Calculated properties

Q: What does PBEsol give for Ti5Te4 (I4/m)?
A: The density of states within about 0.4 eV of the Fermi level is 0.805 states/eV per atom.

Q: What does rev-vdW-DF2 give for WMoSeTe3 (P3m1)?
A: The lattice constant a is 3.474 Å and the lattice constant c is 13.85 Å.